Simulation summary

| crystal | system | method | remark | result |
|---|---|---|---|---|
| rutile TiO2 with 1 Bi for Ti and 1 F for O in 16 formula units | lowest arrangement found, stress-free, space group P1, the ideal rutile cell's axes a ≤ b | DFT-PBEsol | not checked against measurements; the rutile cell can't hold a distortion that may lower it | unit cell parameter a 4.645 angstrom; length of lattice vector b 4.648 angstrom; unit cell parameter c 2.995 angstrom; volume per f.u. 32.31 Å^3; largest deviation of α, β or γ from 90° 1.4 deg |
| zinc blende AlN doped with 8.33% Sb on the cation sites | stress-free, one quasi-random Al44Sb4N48 cell | DFT-PBEsol | not checked against measurements | a lattice parameter 4.437 angstrom |
| wurtzite ZnO with Ca on 25% of the cation sites | (0001) film at +2% biaxial strain, one quasi-random Zn36Ca12O48 cell | DFT-r2SCAN | not checked against measurements | a lattice parameter 3.446 angstrom; c lattice parameter 5.080 angstrom |
| rock salt GaN with Cr on 16.7% of the cation sites | stress-free, one quasi-random Ga40Cr8N48 cell | DFT-PBEsol | not checked against measurements; an electronic state is unsure | a lattice parameter 4.210 angstrom |